Simulation summary

[r2SCAN] monoclinic zirconium molybdenum boride ZrMo2B4 (space group C2/m): mean density of states in a window of roughly ±0.4 eV centred on EF = 0.344 states/eV per atom
[HSEsol] cubic intermetallic HfZrV4 (space group F-43m), neutral vanadium on the zirconium site, cell size N_atoms = 24: mean density of states in a window of roughly ±0.4 eV centred on EF = 1.512 states/eV per atom
[TM] monoclinic tungsten arsenide WAs2 (space group C2/m), niobium-on-tungsten substitution (NbW), 1 in every 12 substituted: mean density of states in a window of roughly ±0.4 eV centred on EF = 0.414 states/eV per atom
[mBEEF] beta-WB (space group Cmcm), vanadium-on-tungsten substitution, 1 in every 14 substituted: mean density of states in a window of roughly ±0.4 eV centred on EF = 0.377 states/eV per atom
[rMS-RPBEl] hexagonal RbAmCO5 (space group P63/mmc) (remark: doubtful): mean density of states in a window of roughly ±0.4 eV centred on EF = 0.441 states/eV per atom, spin polarization near EF = 100 %
[r2SCAN-L] Pd3Au3Ag3In4Sn2 (space group R3): mean density of states in a window of roughly ±0.4 eV centred on EF = 0.331 states/eV per atom
[vdW-DF-cx] hexagonal scandium copper zinc silicide Sc3CuZn3Si2 (space group P-62m): mean density of states in a window of roughly ±0.4 eV centred on EF = 0.318 states/eV per atom
[HISS] Mg2Rh5B2Ge (space group P4/mbm): mean density of states in a window of roughly ±0.4 eV centred on EF = 0.129 states/eV per atom
[PBEsol] HfCo2B2 (space group I4/mmm), Rh substituting for Co, 10% Rh: mean density of states in a window of roughly ±0.4 eV centred on EF = 0.464 states/eV per atom
[PBEsol] orthorhombic intermetallic AgCu2AlIn3 (space group Amm2): mean density of states in a window of roughly ±0.4 eV centred on EF = 0.373 states/eV per atom
[r2SCAN+SOC] triclinic GeSiC (space group P1), neutral silicon on the germanium site (SiGe) (site 4 of 4), cell size N_atoms = 48: mean density of states in a window of roughly ±0.4 eV centred on EF = 0.138 states/eV per atom
[optB88-vdW] monoclinic intermetallic HfPd5Cu2 (space group C2/m), neutral palladium monovacancy (VPd) (next to 4 Cu, 2 Hf and 6 Pd), cell size N_atoms = 32: mean density of states in a window of roughly ±0.4 eV centred on EF = 0.294 states/eV per atom
[LDA] hexagonal zirconium indium nitride Zr3InN2 (space group P63/mmc): mean density of states in a window of roughly ±0.4 eV centred on EF = 0.500 states/eV per atom
[LDA] trigonal NbTi2Si2C5 (space group P3m1), germanium-on-carbon substitution (GeC) (next to 3 Si and 1 Ti), 1 in every 15 substituted: mean density of states in a window of roughly ±0.4 eV centred on EF = 0.318 states/eV per atom
[BLYP+U+SOC] tetragonal europium zinc germanide EuZn2Ge2 (space group I4/mmm): mean density of states in a window of roughly ±0.4 eV centred on EF = 0.327 states/eV per atom, highest spin magnetic moment among all atomic sites = 6.711 μB, maximum absolute site-resolved orbital moment m_orb = 0.029 μB
[SCAN+rVV10] TiTaC2 (space group R-3m): mean density of states in a window of roughly ±0.4 eV centred on EF = 0.259 states/eV per atom
[PBEsol] rhombohedral CuNi2TeO6 (space group R3), neutral nickel monovacancy (VNi) (site 2 of 2), cell size N_atoms = 40: mean density of states in a window of roughly ±0.4 eV centred on EF = 0.486 states/eV per atom, spin polarization near EF = -54.88 %, total spin magnetic moment of the cell = 4 μB, highest spin magnetic moment among all atomic sites = 1.385 μB
[r2SCAN] trigonal scandium palladium silicide ScPdSi (space group P31m), tantalum-on-scandium substitution (TaSc), 1 in every 9 substituted: mean density of states in a window of roughly ±0.4 eV centred on EF = 0.483 states/eV per atom
[optPBE-vdW] rhombohedral intermetallic V9W4 (space group R-3m), neutral tungsten monovacancy (v_{W}) (16-fold site), cell size N_atoms = 52: mean density of states in a window of roughly ±0.4 eV centred on EF = 1.038 states/eV per atom
[PBEsol] tetragonal magnesium iridium aluminum boride Mg2Ir5AlB2 (space group P4/mbm), cobalt-on-iridium substitution (CoIr) (4-fold site), 1 in every 20 substituted: mean density of states in a window of roughly ±0.4 eV centred on EF = 0.335 states/eV per atom
[PBEsol] cubic PdAsS (space group P213), bromine-on-sulfur substitution (BrS), 1 in every 8 substituted: mean density of states in a window of roughly ±0.4 eV centred on EF = 0.401 states/eV per atom
[PBEsol] tetragonal intermetallic HfZrSn (space group P4/nmm), gallium-on-tin substitution (GaSn), 1 in every 8 substituted: mean density of states in a window of roughly ±0.4 eV centred on EF = 0.788 states/eV per atom
[r2SCAN] orthorhombic yttrium iridium rhodium boride Y2Ir4RhB4 (space group Fmmm) (remark: doubtful: the average over energy may be far from the value at the Fermi level itself, and can even change the other way): mean density of states in a window of roughly ±0.4 eV centred on EF = 0.252 states/eV per atom
[r2SCAN+SOC] trigonal tantalum niobium boride Ta2NbB6 (space group P-31m), lead-on-tantalum substitution (PbTa), 1 in every 6 substituted: mean density of states in a window of roughly ±0.4 eV centred on EF = 0.328 states/eV per atom